Calculated properties

Crystal  Space group  Theory  Remark  Formation energy [eV/atom]  observed
Cu2Al2SeS3  C2  r²SCAN  -  -0.93  -
Al1 Ca1 Pt2 Sc1  I4̄m2  mBEEF  -  -1.12  -
SrPdF6  Fm-3m  HSE06  -  -2.42  -
ordered Cd₀.₂₅Hg₀.₅Zn₀.₂₅Te₀.₇₅S₀.₂₅  Cm  rMS-RPBEl  doubtful: it includes the strain energy of another functional's geometry  -0.29  -
iron diarsenide  Pnnm  MACE-MPA-0 (machine-learned potential)  -  -0.26  formation enthalpy -44 kJ/mol, or -0.152 eV/atom (orthorhombic)
HfPtAu2  P4/mmm  MS2  doubtful: it includes the strain energy of another functional's geometry  -0.41  -
scandium oxybromide  Imma  LDA  -  -2.99  -
C1 Hf1 Se1 Zr1  P6₃mc  OFR2  -  -1.36  -
Cd5 Pb1 S4 Te2  P1  SOGGA  -  -0.43  -
AlBiCl6  P312  SevenNet-0+D3(BJ) (machine-learned potential)  -  -1.40  -
C1 N1 Ta1 V1  P6₃mc  MS1  -  -0.73  -
Ru1 Zn1 Zr1  P6̄2m  HSE06  doubtful: it includes the strain energy of another functional's geometry  -0.44  -